Crystal & Space group & Case & Method & Remark & Result \\
\hline
LaYV2O8 & I-4 & ε_biax = -1% in the (100) plane & HSE06 & - & theoretical direct band gap 4.498 eV \\
BaPdZn2Ga & Imm2 & external pressure of 2 GPa & vdW-DF-cx & - & DOS within ~0.2 eV of EF 0.485 states/eV per atom \\
Mg3Hf3Ir3InGa2 & Imm2 & - & PBEsol & - & atomic volume 16.5 Å^3/atom \\
MoCu & Pmma & - & HSE06 & without LO-TO splitting & highest-frequency Γ mode without LO–TO splitting 253 cm^-1 \\
Na2H2ClF3 & Pm & ε_biax = +3% in the (001) plane & HSE06+BSE & - & ground-state direct-exciton binding energy 1.590 eV; lowest bright exciton energy 4.669 eV; refractive index at λ = 589 nm from the Bethe–Salpeter equation 1.471 \\
Nb & Im-3m & uniaxially strained by +0.75% along [001] & HSE06 & - & DOS within ~0.2 eV of EF 1.247 states/eV per atom; Fermi velocity averaged over the Fermi surface 6.728 10⁵ m/s \\
KLaZr2O6 & Imm2 & - & BEEF-vdW & doubtful & mh* (harmonic average over directions) 4.845 m₀ \\
Ag2CO3 & P21/m & +0.75% biaxial strain in the (010) plane & PBEsol & - & lowest zone-center optical phonon frequency (negative if imaginary) 15.96 cm^-1 \\